Simulation summary

crystal & symmetry & theory & result \\
\hline
Sc3SbSeTe5 & Cm & PET-OMAD-S (machine-learned potential) & shear modulus (Hill average) 18.45 GPa; Young's modulus (Hill average) 44.68 GPa; Poisson's ratio (Hill average) 0.211; longitudinal speed of sound in a polycrystal 2.988 km/s; transverse speed of sound in a polycrystal 1.809 km/s; elastic Debye temperature 194.5 K \\
Cs2TeCl3Br3 & R3m & PET-OMAD-S+D3(BJ) (machine-learned potential) & shear modulus (Hill average) 8.55 GPa; Young's modulus (Hill average) 21.78 GPa; elastic constant C11 28.68 GPa; elastic constant C12 10.04 GPa; elastic constant C13 8.96 GPa; elastic constant C33 31.62 GPa \\